Computed values

## Cs₂TlCl₅ (space group I4mm), neutral Cl monovacancy (V_Cl) (1-fold site), cell size N_atoms = 32
DFT-r2SCAN results
total spin moment per cell: 1 μB
largest single-site spin moment (m_max): 0.243 μB

## MgCd₅Te₆ (space group P2), Sb-for-Te substitution (Sb_Te) (next to 4 Cd), on 1 of 12 sublattice sites
DFT-r2SCAN results
lattice constant a: 6.505 Å
lattice parameter b: 6.502 Å
lattice constant c: 10.44 Å
doped-site bond distance d_avg, averaged over the 4 nearest neighbours: 2.781 Å
ΔV_atom/V_atom: -0.270 %

## MoReS2Te2 (space group Imm2), neutral Mo vacancy, 24-atom cell, from the pure elements
DFT-PBEsol results
formation enthalpy: 2.94 eV

## Cr₃GaN (space group R-3m), Cd-for-Ga substitution (Cd_Ga), on 1 of 7 sublattice sites
mBEEF results
remark: doubtful: it includes the strain energy of another functional's geometry
ΔE_sub: 1.50 eV